transition-state theory on optB88-vdW//r2SCAN+rVV10 run on a-SiO2 (4.1 OH/nm²), reaction MoF6 → MoF5* + F* at a full inhibitor layer of acetic acid (bound by AcOH + OH* → C2H3O2* + H2O; 3.4 per nm²), cell footprint 1.45 nm², gas pressure set to 10 Pa (remark: not checked against measurements; an unconfirmed saddle; one patch of a glass that a learned potential made; the product can fall back, so it assumes a further step that takes 1 s; the slab has a lower form; with estimated vibrations) finished: log10(net TOF / s⁻¹) at 250 °C, without competing reactions = -13.4, log10(net TOF / s⁻¹) at 400 °C, without competing reactions = -13.6, log10(net TOF / s⁻¹) at 550 °C, without competing reactions = -13.8
transition-state theory on rev-vdW-DF2//r2SCAN+rVV10 run on clean (0001) surface of ruthenium, reaction Hf(NMe2)4 → Hf(NMe2)3* + NMe2* (Hf(NMe2)4 = tetrakis(dimethylamido)hafnium) at a full inhibitor layer of methoxytrimethylsilane (bound by SiMe3(OMe) → SiC4H11O* + ½ H2; 2.5 per nm²), less one molecule per cell,, cell footprint 1.57 nm², gas pressure set to 10 Pa (remark: not checked against measurements; from a constrained structure, not a true saddle; the product can fall back, so it assumes a further step that takes 1 s; with estimated vibrations) finished: log10(net TOF / s⁻¹) at 150 °C, without competing reactions = -11.1, log10(net TOF / s⁻¹) at 250 °C, without competing reactions = -12.8, log10(net TOF / s⁻¹) at 350 °C, without competing reactions = -13.9